Simulation summary

WSi2 in I4/mmm, interstitial W / r2SCAN meta-GGA (remark: not checked against measurements; its lowest form is W on Si's site plus Si interstitial; may not be converged with the cell's size) / E$_{f}$,eff (300 °C, stoichiometric composition) 9.80 eV / binding energy E$_{b}$ (W on Si's site and Si interstitial, > 0 is attractive) 1.37 eV